Simulation summary

TaCu₃ (P4/mmm), Ag incorporated on the Cu sublattice (AgCu) (13-fold site), 1/24 substitution; r²SCAN; cell parameter a 2.838 Å; lattice parameter c 6.608 Å; ⟨d⟩ from the doped site to its 13 NNs 2.741 Å; per-atom volume change ΔV/V0 1.414 %
blue gold (AuIn₂), As incorporated on the Au sublattice (AsAu), 1/8 substitution; r²SCAN; cell parameter a 6.619 Å; ⟨d⟩ from the doped site to its 8 NNs 2.965 Å; per-atom volume change ΔV/V0 2.106 %
NaLiZnO₂ (P3m1), In incorporated on the Zn sublattice (InZn), 1/9 substitution; r²SCAN; cell parameter a 3.300 Å; lattice parameter c 5.846 Å; ⟨d⟩ from the doped site to its 4 NNs 2.118 Å; per-atom volume change ΔV/V0 3.089 %
BaCaZn (C2/m); r²SCAN; cell parameter a 16.56 Å; unit-cell parameter b 4.543 Å; lattice parameter c 6.423 Å; density ρ 3.457 g cm⁻³; mean nearest-neighbour distance 3.038 Å; β (conventional cell) 105.1 °
HfSnO4 (P2/c); HSE; cell parameter a 4.825 Å; unit-cell parameter b 5.736 Å; lattice parameter c 5.233 Å; density ρ 8.286 g cm⁻³; mean nearest-neighbour distance 2.040 Å; β (conventional cell) 91.13 °
In₅GaAs₂Sb₄ (Pm), Sn incorporated on the Sb sublattice (SnSb) (site 4 of 4), 1/8 substitution; r²SCAN; cell parameter a 7.094 Å; unit-cell parameter b 4.083 Å; lattice parameter c 10.68 Å; ⟨d⟩ from the doped site to its 6 NNs 3.082 Å; per-atom volume change ΔV/V0 0.206 %
CsKCdSn (Amm2); r²SCAN; cell parameter a 6.731 Å; unit-cell parameter b 11.59 Å; lattice parameter c 8.800 Å
Sr2Au4InSi3 (P-4m2); r²SCAN; cell parameter a 4.390 Å; lattice parameter c 10.91 Å
In₃SbTe₆ (P2₁/m), Se incorporated on the Te sublattice (SeTe) (site 1 of 6), 1/24 substitution; r2SCAN+D3(BJ); cell parameter a 12.38 Å; unit-cell parameter b 4.231 Å; lattice parameter c 13.83 Å; ⟨d⟩ from the doped site to its 5 NNs 2.987 Å; per-atom volume change ΔV/V0 -0.654 %
NbW₃ (P4₂/mmc); r²SCAN; cell parameter a 5.120 Å; lattice parameter c 5.060 Å
CuN3C3H4Cl (P-1); rVV10; cell parameter a 6.586 Å; unit-cell parameter b 6.656 Å; lattice parameter c 6.706 Å
La₂NTe (Cccm); r²SCAN; cell parameter a 5.886 Å; unit-cell parameter b 13.37 Å; lattice parameter c 5.950 Å
Ti₂RhNiSb₂ (R3m); r²SCAN; cell parameter a 4.240 Å; lattice parameter c 20.97 Å
Ir2CuZn5 (I4/mmm), Rh substituting for Ir, 1 in 8; r²SCAN; cell parameter a 5.348 Å; lattice parameter c 7.427 Å; ⟨d⟩ from the doped site to its 12 NNs 2.659 Å; per-atom volume change ΔV/V0 -0.121 %
HfZr₂Ta₃N₆ (P3m1); r²SCAN; cell parameter a 3.048 Å; lattice parameter c 16.67 Å
ScHf₄Zn₅ (P4/mmm); r²SCAN; cell parameter a 3.276 Å; lattice parameter c 16.56 Å
Zr₃PtPd₂Zn₃ (P31m); r²SCAN; cell parameter a 7.145 Å; lattice parameter c 3.533 Å
BaIrAs2, (001) film, about 11 Å thick (on the ordered crystal's own axes); GGA-PBEsol; cell parameter a 4.590 Å; unit-cell parameter b 17.09 Å; mean nearest-neighbour distance 2.666 Å; z_max − z_min of the atomic positions 9.102 Å
Nb₄Ru₅Ir (P1̄); r²SCAN; cell parameter a 4.739 Å; unit-cell parameter b 5.444 Å; lattice parameter c 6.573 Å; density ρ 11.50 g cm⁻³; mean nearest-neighbour distance 2.652 Å; separation of the closest pair of atoms 2.643 Å
MnGaGe (P4/nmm), Ti substituting for Ga, 1 in 8; r²SCAN (remark: doubtful); cell parameter a 4.056 Å; lattice parameter c 5.855 Å; ⟨d⟩ from the doped site to its 9 NNs 2.708 Å; per-atom volume change ΔV/V0 0.728 %
V₃Al (P4/mmm); r²SCAN; cell parameter a 3.066 Å; lattice parameter c 5.849 Å
ordered Hf₀.₅Ti₀.₅F₃ (Fm3̄m), Lu incorporated on the Hf sublattice (LuHf), 1/4 substitution; GGA-PBEsol; cell parameter a 8.150 Å; ⟨d⟩ from the doped site to its 6 NNs 2.114 Å
chalcopyrite CuInSe2 (I-42d), Be substituting for Cu, 25% Be; r²SCAN; cell parameter a 5.827 Å; lattice parameter c 11.53 Å; ⟨d⟩ from the doped site to its 4 NNs 2.267 Å; per-atom volume change ΔV/V0 -0.434 %
Li₂H₄O₂BrI (Pmm2); HSE; cell parameter a 4.232 Å; unit-cell parameter b 6.210 Å; lattice parameter c 5.450 Å
PrCu₂Si₂ (I4/mmm); GGA-PBEsol; cell parameter a 4.010 Å; lattice parameter c 9.866 Å; density ρ 6.787 g cm⁻³; mean nearest-neighbour distance 2.515 Å; separation of the closest pair of atoms 2.371 Å [observed: a = 4.085, c = 9.931 Å (ThCr2Si2 type, powder, 300 K, X-ray diffraction)]
HfVGa (I4/mmm), W incorporated on the vanadium sublattice (W_V), 1/10 substitution; r²SCAN; cell parameter a 3.703 Å; lattice parameter c 14.65 Å; ⟨d⟩ from the doped site to its 8 NNs 2.658 Å; per-atom volume change ΔV/V0 0.364 %
B2 VRu (Pm3̄m), Lu incorporated on the vanadium sublattice (Lu_V), 1/16 substitution; r²SCAN; cell parameter a 3.008 Å; ⟨d⟩ from the doped site to its 8 NNs 2.729 Å; per-atom volume change ΔV/V0 2.223 %
Cu3Au-type Pt₃Sn, Co incorporated on the Pt sublattice (CoPt), 1/24 substitution; r²SCAN; cell parameter a 4.017 Å; ⟨d⟩ from the doped site to its 12 NNs 2.799 Å; per-atom volume change ΔV/V0 -0.588 %
CaLaAuGe (F4̄3m); r²SCAN; cell parameter a 7.409 Å
Co₅Cu₂ (P3m1), Pt incorporated on the Co sublattice (PtCo) (site 10 of 10), Pt doping level: 3.33%; GGA-PBEsol; cell parameter a 2.476 Å; lattice parameter c 28.44 Å; ⟨d⟩ from the doped site to its 12 NNs 2.534 Å; per-atom volume change ΔV/V0 1.229 %
AgSnSiGeTe₄ (P2/m); r²SCAN; cell parameter a 7.269 Å; unit-cell parameter b 4.207 Å; lattice parameter c 7.369 Å; density ρ 6.538 g cm⁻³; mean nearest-neighbour distance 2.932 Å; average distance between Ge and its 6 nearest neighbours 2.982 Å
NaIBr₃ (P1̄), S incorporated on the Br sublattice (SBr) (3-fold site), 1/18 substitution; GGA-PBEsol; cell parameter a 6.077 Å; unit-cell parameter b 7.173 Å; lattice parameter c 8.604 Å; average distance from the impurity site to its closest neighbour 2.376 Å; per-atom volume change ΔV/V0 -2.022 %